First-principles data

Formula & Space group & Case & Functional & Remark & Result \\
\hline
quartz (silica) & P3$_2$21, trigonal & substitutional gold impurity at the silicon site (Au$_\text{Si}$), charge -2, spin 1/2, about C1 symmetry, nucleus: O with 1 Si at 1.57 Å and 1 Au at 1.97 Å, 1.97 Å from the atom with the most spin, the lower in isotropic coupling's size of 2 such & r2SCAN on HSE06 geometries & in a test radical the isotropic part was over 25% off the all-electron value & ¹⁷O isotropic hyperfine coupling constant -11.5 MHz; anisotropic part b of the ¹⁷O hyperfine interaction (A∥ = a$_{iso}$ + 2b) -10.2 MHz \\
IGZO & P2/m, monoclinic & substitutional vanadium impurity at the gallium site, Ga and Zn ordered in rows, charge +1, spin 1/2, about Cs symmetry, nucleus: O with 1 V at 1.92 Å and 3 In at 2.21 to 2.29 Å, 1.92 Å from the atom with the most spin & DD-PBE0 on HSE06 geometries & - & ¹⁷O isotropic hyperfine coupling constant 2.52 MHz; anisotropic part b of the ¹⁷O hyperfine interaction (A∥ = a$_{iso}$ + 2b) -4.44 MHz; electric quadrupole interaction constant eQV_zz/h of O-17 -1.14 MHz; net spin within the atom's Voronoi cell 0.019 electrons \\
HZO & Pc, monoclinic & substitutional lanthanum impurity at the hafnium site (La$_\text{Hf}$), polar orthorhombic phase, Hf and Zr in alternate (001) planes, charge 0, spin 1/2, about C1 symmetry, nucleus: O with 2 Hf at 2.13 to 2.20 Å, 1 Zr at 2.27 Å and 1 O at 2.28 Å, with the most spin & r2SCAN on HSE06 geometries & a lower, rearranged state exists; the defect's images may have set the spin's place; in a test radical the isotropic part was over 25% off the all-electron value & ¹⁷O isotropic hyperfine coupling constant -81.4 MHz; anisotropic part b of the ¹⁷O hyperfine interaction (A∥ = a$_{iso}$ + 2b) -82.0 MHz \\
alpha-aluminum oxide & R$\bar{3}$c, rhombohedral & hydrogen-fluorine pair (H$_\text{i}$–F$_\text{O}$), charge +1, spin 1/2, about C1 symmetry, nucleus: O with 4 Al at 1.86 to 1.99 Å and 1 H at 1.99 Å, 1.99 Å from the atom with the most spin & PBEsol on HSE06 geometries & this charge is never the stable one & ¹⁷O isotropic hyperfine coupling constant -49.3 MHz; anisotropic part b of the ¹⁷O hyperfine interaction (A∥ = a$_{iso}$ + 2b) -12.9 MHz; electric quadrupole interaction constant eQV_zz/h of O-17 2.15 MHz; net spin within the atom's Voronoi cell 0.075 electrons \\
sinoite (disilicon dinitride oxide) & - & hydrogen-aluminum pair (H$_\text{i}$–Al$_\text{Si}$), charge +1, spin 1/2, about C1 symmetry, nucleus: O with 2 Si at 1.60 to 1.64 Å, 2.64 Å from the atom with the most spin & PBEsol on HSE06 geometries & - & ¹⁷O isotropic hyperfine coupling constant -5.86 MHz; anisotropic part b of the ¹⁷O hyperfine interaction (A∥ = a$_{iso}$ + 2b) -5.54 MHz; electric quadrupole interaction constant eQV_zz/h of O-17 -4.48 MHz; net spin within the atom's Voronoi cell 0.032 electrons \\
beta-Ga2O3 & C2/m & Na on Ga's site, charge -1, spin 1/2, on the Ga site with 6 O at a mean 2.00 Å, about C1 symmetry, nucleus: O with 2 Ga at 1.77 to 1.78 Å and 1 Na at 2.11 Å, 3.18 Å from the atom with the most spin & r2SCAN on HSE06 geometries & in a test radical the isotropic part was over 25% off the all-electron value & ¹⁷O isotropic hyperfine coupling constant -6.80 MHz; anisotropic part b of the ¹⁷O hyperfine interaction (A∥ = a$_{iso}$ + 2b) -7.70 MHz \\
monoclinic zirconium dioxide & - & substitutional fluorine impurity at the oxygen site (F$_\text{O}$), charge 0, spin 1/2, on the O site with 3 Zr at a mean 2.09 Å, about C1 symmetry, nucleus: O with 4 Zr at 2.14 to 2.29 Å, 2.14 Å from the atom with the most spin & DD-PBE0 on HSE06 geometries & - & ¹⁷O isotropic hyperfine coupling constant 0.41 MHz; anisotropic part b of the ¹⁷O hyperfine interaction (A∥ = a$_{iso}$ + 2b) -6.36 MHz; electric quadrupole interaction constant eQV_zz/h of O-17 0.39 MHz; net spin within the atom's Voronoi cell 0.074 electrons \\
monoclinic hafnia & - & substitutional titanium impurity at the hafnium site (Ti$_\text{Hf}$), charge -2, spin 1, about C1 symmetry, nucleus: O with 2 Hf at 1.97 to 2.04 Å and 1 Ti at 2.14 Å, 2.14 Å from the atom with the most spin & DD-PBE0 on HSE06 geometries & - & ¹⁷O isotropic hyperfine coupling constant 3.09 MHz; anisotropic part b of the ¹⁷O hyperfine interaction (A∥ = a$_{iso}$ + 2b) -0.53 MHz; electric quadrupole interaction constant eQV_zz/h of O-17 0.51 MHz; net spin within the atom's Voronoi cell 0.043 electrons \\
wurtzite zinc oxide & P6$_3$mc, hexagonal & vacancy-gallium pair (V$_\text{Zn}$–Ga$_\text{Zn}$), charge +1, spin 1, about Cs symmetry, nucleus: O with 3 Zn at 2.00 to 2.01 Å, with the most spin, mean of 2 alike & r2SCAN on HSE06 geometries & in a test radical the isotropic part was over 25% off the all-electron value & ¹⁷O isotropic hyperfine coupling constant -35.6 MHz; anisotropic part b of the ¹⁷O hyperfine interaction (A∥ = a$_{iso}$ + 2b) -42.4 MHz \\
zircon-type hafnium silicate & - & hydrogen-vacancy pair (H$_\text{i}$–V$_\text{O}$), charge -2, spin 1/2, about C1 symmetry, nucleus: O with 1 Si at 1.62 Å and 2 Hf at 2.09 to 2.27 Å, 2.27 Å from the atom with the most spin & r2SCAN on HSE06 geometries & in a test radical the isotropic part was over 25% off the all-electron value & ¹⁷O isotropic hyperfine coupling constant -10.1 MHz; anisotropic part b of the ¹⁷O hyperfine interaction (A∥ = a$_{iso}$ + 2b) -3.88 MHz \\